Simulation summary

Li2CN2 [I4/mmm] / r2SCAN+D4 / theoretical density 1.55 g/cm³ / energy relative to competing phases -363 meV/atom; vs observed: density 1.51 g/cm³ (tetragonal)
RbF3 [#166] / r2SCAN+rVV10 / theoretical density 3.72 g/cm³ / energy relative to competing phases -28 meV/atom / cohesive energy (E_coh) 2.49 eV per atom
CaIn2Te3 [Immm] / r2SCAN+rVV10 / theoretical density 5.85 g/cm³ / energy relative to competing phases 96 meV/atom / cohesive energy (E_coh) 3.34 eV per atom / electronic DOS g(EF) 0.35 per eV per atom
LiSCN [#38] / r2SCAN+rVV10 / theoretical density 1.21 g/cm³ / cohesive energy (E_coh) 4.55 eV per atom
SrPO3F [P21/c] / r2SCAN / theoretical density 3.74 g/cm³ / energy relative to competing phases 27 meV/atom / cohesive energy (E_coh) 5.51 eV per atom
Ni2PtIn5 [#166] / r2SCAN / theoretical density 9.57 g/cm³ / energy relative to competing phases 22 meV/atom / cohesive energy (E_coh) 3.72 eV per atom / electronic DOS g(EF) 0.35 per eV per atom
PbBi2Si2O8 [#166] / r2SCAN+rVV10 / theoretical density 8.28 g/cm³ / energy relative to competing phases 133 meV/atom / cohesive energy (E_coh) 5.18 eV per atom
CsLi4Cl5 [#26] / r2SCAN / theoretical density 2.39 g/cm³ / energy relative to competing phases 13 meV/atom / cohesive energy (E_coh) 3.45 eV per atom
LiMnSe2 [#156] / r2SCAN / theoretical density 3.80 g/cm³ / energy relative to competing phases 182 meV/atom / cohesive energy (E_coh) 3.31 eV per atom / electronic DOS g(EF) 0.48 per eV per atom
Na5Mg7Ag2Sb7 [#6] / r2SCAN / theoretical density 4.16 g/cm³ / energy relative to competing phases 31 meV/atom / cohesive energy (E_coh) 2.47 eV per atom
RbKCl2 [#225] / r2SCAN+rVV10 / theoretical density 2.92 g/cm³ / energy relative to competing phases 23 meV/atom / cohesive energy (E_coh) 3.36 eV per atom; vs observed: K0.5Rb0.5Cl (alloy, rock salt, Fm-3m): density 2.434 g/cm³ (300 K, X-ray density)
CaIn2P2 [#166] / r2SCAN / theoretical density 4.43 g/cm³ / energy relative to competing phases -65 meV/atom / cohesive energy (E_coh) 3.51 eV per atom
KLi(N3)2 [#23] / r2SCAN / theoretical density 1.82 g/cm³ / energy relative to competing phases 67 meV/atom / cohesive energy (E_coh) 4.03 eV per atom
Ga(NH2)I2 [P212121] / r2SCAN / theoretical density 3.65 g/cm³ / energy relative to competing phases -46 meV/atom / cohesive energy (E_coh) 3.06 eV per atom
Ba5Sn3 [#140] / r2SCAN / theoretical density 4.90 g/cm³ / energy relative to competing phases 16 meV/atom / cohesive energy (E_coh) 3.27 eV per atom / electronic DOS g(EF) 0.21 per eV per atom
Pd2ZrTl [Fm-3m] / r2SCAN / theoretical density 11.62 g/cm³ / energy relative to competing phases 86 meV/atom / cohesive energy (E_coh) 4.52 eV per atom / electronic DOS g(EF) 0.65 per eV per atom
CuGa2S3Br [#8] / r2SCAN / theoretical density 4.16 g/cm³ / energy relative to competing phases 28 meV/atom / cohesive energy (E_coh) 3.59 eV per atom
Cs2B4O7 [#43] / r2SCAN+rVV10 / theoretical density 3.59 g/cm³ / energy relative to competing phases 29 meV/atom / cohesive energy (E_coh) 6.16 eV per atom
Li2BeSi [R3m] / r2SCAN / theoretical density 1.53 g/cm³ / cohesive energy (E_coh) 3.09 eV per atom
LaPdP [#194] / r2SCAN / theoretical density 7.24 g/cm³ / energy relative to competing phases -85 meV/atom / cohesive energy (E_coh) 5.25 eV per atom / electronic DOS g(EF) 0.16 per eV per atom
Ti3Pd5 [#123] / r2SCAN / theoretical density 9.13 g/cm³ / energy relative to competing phases -1 meV/atom / cohesive energy (E_coh) 4.95 eV per atom / electronic DOS g(EF) 0.57 per eV per atom
Ca2MnH6 [#225] / r2SCAN / theoretical density 2.65 g/cm³ / energy relative to competing phases -58 meV/atom / cohesive energy (E_coh) 2.90 eV per atom
Zn17V6O32 [#2] / r2SCAN / theoretical density 5.39 g/cm³ / energy relative to competing phases 63 meV/atom / cohesive energy (E_coh) 4.56 eV per atom
BC2N [#25] / r2SCAN / theoretical density 3.46 g/cm³ / energy relative to competing phases 542 meV/atom / cohesive energy (E_coh) 6.70 eV per atom